Computed values

According to r²SCAN+D3(BJ), a (010)-oriented surface of monoclinic rubidium hyperoxide [C2/c, no. 15] (4.5 Å film) has an E_surf of 0.34 J/m². According to PET-OMat-S (machine-learned potential), a (010)-oriented surface of monoclinic BaPd2SnSb [P2_1/m, no. 11] (7.0 Å film) has an E_surf of 0.60 J/m². According to SOGGA, a (001)-oriented surface of tetragonal CaCu4P2 [P4_2/mnm, no. 136] (7.5 Å film) (remark: doubtful: it includes the strain energy of another functional's geometry) has an E_surf of 1.30 J/m². At the r²SCAN+rVV10 level, a (001)-oriented surface of orthorhombic MgNb2S4 [Pnnm, no. 58] (5.0 Å film) shows an E_surf of 1.58 J/m². According to DFT (LDA), a (11-20)-oriented surface of rhombohedral CaHgI2 [R-3m, no. 166] (15.4 Å film) (remark: doubtful: it includes the strain energy of another functional's geometry) has an E_surf of 0.19 J/m². According to DFT-r2SCAN, a (110)-oriented surface of orthorhombic CrAl [Imma, no. 74] (8.6 Å film) (remark: doubtful: it includes the strain energy of another functional's geometry) has an E_surf of 1.72 J/m². According to DFT (LDA), a (101)-oriented surface of tetragonal U2SbN2 [I4/mmm, no. 139] (10.9 Å film) has an E_surf of 1.64 J/m². At the r²SCAN+SOC level, a (101)-oriented surface of tetragonal Nb4VGa3 [I4/mcm, no. 140] (8.9 Å film) (remark: doubtful: it includes the strain energy of another functional's geometry) shows an E_surf of 2.33 J/m². At the DFT-r2SCAN level, a (11-20)-oriented surface of trigonal BaIrPtO6 [P312, no. 149] (7.9 Å film) shows an E_surf of 1.12 J/m². At the DFT-HSE06 level, a (11-20)-oriented surface of rhombohedral CaAu2Al [R-3m, no. 166] (8.9 Å film) (remark: doubtful: it includes the strain energy of another functional's geometry) shows an E_surf of 1.00 J/m². At the DFT (LDA) level, the (100) surface of NaCa3Bi2H [Immm] (9.2 Å film) (remark: doubtful: it includes the strain energy of another functional's geometry) shows an E_surf of 0.88 J/m². According to DFT-HSE06, a (010)-oriented surface of monoclinic Cs2Cd2OSe2 [C2/m, no. 12] (8.7 Å film) has an E_surf of 0.34 J/m². According to DFT-r2SCAN, a (110)-oriented surface of orthorhombic LiSb3O4Cl2 [Amm2, no. 38] (3.7 Å film) has an E_surf of 0.35 J/m². At the DFT-HSE06 level, a (100)-oriented surface of tetragonal ScZrAl [I4mm, no. 107] (11.0 Å film) (remark: doubtful: it includes the strain energy of another functional's geometry) shows an E_surf of 1.79 J/m². According to BLYP, a (100)-oriented surface of tetragonal Ti2NbCN2 [I4mm, no. 107] (7.6 Å film) (remark: doubtful: it includes the strain energy of another functional's geometry) has an E_surf of 2.48 J/m². At the SevenNet-l3i5 (machine-learned potential) level, a (110)-oriented surface of tetragonal Cd2OS [I-42d, no. 122] (3.9 Å film) shows an E_surf of 0.34 J/m². At the DFT-r2SCAN level, a (100)-oriented surface of tetragonal La2Sc2Sb2P [I4/mmm, no. 139] (7.2 Å film) shows an E_surf of 0.83 J/m². According to SOGGA, the (001) surface of YNiGa2 [Cmcm] (6.6 Å film) (remark: doubtful: it includes the strain energy of another functional's geometry) has an E_surf of 1.77 J/m². At the DFT-r2SCAN level, a (10-10)-oriented surface of hexagonal ScPd2Sn [P6_3/mmc, no. 194] (7.7 Å film) shows an E_surf of 1.56 J/m². At the HISS level, a (001)-oriented surface of tetragonal Zr5Te4 [I4/m, no. 87] (7.6 Å film) (remark: doubtful: it includes the strain energy of another functional's geometry) shows an E_surf of 1.25 J/m². According to DFT-PBEsol, a (010)-oriented surface of orthorhombic Ti5WGe2Si2 [Cmmm, no. 65] (4.4 Å film) has an E_surf of 1.42 J/m². At the PET-OMAD-S (machine-learned potential) level, the (100) surface of LaHf2Ir2 [I4/mmm] (8.9 Å film) shows an E_surf of 1.55 J/m². At the DFT-r2SCAN level, the (100) surface of TaPd2Cu [I4/mmm] (3.8 Å film) shows an E_surf of 2.25 J/m². According to DFT-HSE06, a (10-10)-oriented surface of trigonal thallium aluminum molybdate [P-3m1, no. 164] (4.8 Å film) (remark: doubtful: it includes the strain energy of another functional's geometry) has an E_surf of 1.97 J/m². At the MACE-MPA-0 (machine-learned potential) level, the (11-20) surface of BaCeN2 [P63/mmc] (9.1 Å film) shows an E_surf of 0.62 J/m². At the HISS level, a (100)-oriented surface of orthorhombic Zn2GaNO2 [Cmc2_1, no. 36] (4.8 Å film) (remark: doubtful: it includes the strain energy of another functional's geometry) shows an E_surf of 0.95 J/m². At the DFT-r2SCAN level, a (100)-oriented surface of monoclinic Zr4ZnIn [C2/m, no. 12] (14.6 Å film) shows an E_surf of 2.18 J/m². At the DFT-PBEsol level, the (100) surface of SrRhZn [P4/nmm] (4.5 Å film) shows an E_surf of 0.94 J/m². At the DFT (LDA) level, a (100)-oriented surface of tetragonal ordered Sr0.5Ca0.5Si2 [I-4m2, no. 119] (4.3 Å film) (remark: doubtful: it includes the strain energy of another functional's geometry) shows an E_surf of 1.08 J/m². According to DFT-r2SCAN, a (311)-oriented surface of A15 wolfram (3.6 Å film) has an E_surf of 3.58 J/m². Experimentally, W (Im-3m) has a mean surface energy of 2.9 J/m². According to GAM, a (101)-oriented surface of tetragonal Mg4ZrAg5 [P4/mmm, no. 123] (12.4 Å film) (remark: doubtful: it includes the strain energy of another functional's geometry) has an E_surf of 1.22 J/m². According to PET-MAD-S 1.6 (machine-learned potential), a (11-20)-oriented surface of hexagonal ordered YAs0.5Sb0.5 [P6_3/mmc, no. 194] (6.2 Å film) has an E_surf of 1.24 J/m².